Computed values

Formula & Space group & Case & Method & Remark & Result \\
\hline
PbTa$_{2}$O$_{6}$ & P4/mmm & - & DFT-PBEsol & - & mean electronic dielectric constant ε$_{∞}$ 6.068; long-wavelength index of refraction (isotropic average) 2.463; Δn (n$_{e}$ − n$_{o}$) -0.072 \\
MgCdSe$_{2}$ & R3m & -2.4% [0001] uniaxial strain & DFT-PBEsol & - & volume 26.9 Å3/atom \\
trirutile-type MgBi$_{2}$O$_{6}$ & - & (001) plane strained biaxially by +0.5% & DFT-PBEsol & - & volume 12.9 Å3/atom \\
LaPt2Al & R-3m & - & mBEEF & - & formation energy from the elements -1.26 eV/atom \\
ε-NiIn & - & - & DFT-PBEsol & - & room-temperature resistivity 8.0 μΩ·cm \\
LiAlF$_{4}$ & Cmmm & - & DFT-PBEsol & without LO-TO splitting & ω$_{max}$(Γ) 683 cm⁻¹ \\
CdHgSTe & Pmm2 & ε$_{biax}$ = +1.6% in the (001) plane, all other strains zero & GAM & without LO-TO splitting & ω$_{max}$(Γ) 215 cm⁻¹ \\
LiAgS & F-43m & - & DFT (LDA) & - & formation energy from the elements -0.61 eV/atom \\
NbSi$_{4}$C$_{2}$Ge$_{3}$ & Imm2 & - & MACE-MPA-0 (machine-learned potential) & without LO-TO splitting & ω$_{max}$(Γ) 581 cm⁻¹ \\
InGa2Al2Sb5 & Imm2 & - & PBE0 & - & calculated energy band gap 1.62 eV \\
MgSbSe$_{2}$I & C2/m & - & DFT-r2SCAN & - & formation energy from the elements -0.86 eV/atom \\
HfTaSi$_{2}$ & P4/mmm & - & DFT-PBEsol & without LO-TO splitting & ω$_{max}$(Γ) 327 cm⁻¹ \\